Computed values

LDA predicts that InPS3Se in P1 has a mean electron mass of 0.33 electron masses. HSE06 predicts that monoclinic Ge3NiPt2Ti2Zr in Cm has a volume of 17.2 Å³ per atom.